With DFT-HSE06, we obtain for CsLiSnSe2 [Pnma, orthorhombic] a calculated VBM–CBM gap of 1.12 eV.
With r2SCAN+U, we obtain for Na2Mn3F12 [P2, monoclinic] a calculated VBM–CBM gap of 0.64 eV.
With DFT-HSE06, we obtain for BaSeF [Cmce, orthorhombic] a calculated VBM–CBM gap of 2.00 eV.
With HSEsol, we obtain for NaInTe2 [I-4m2] a calculated VBM–CBM gap of 1.04 eV.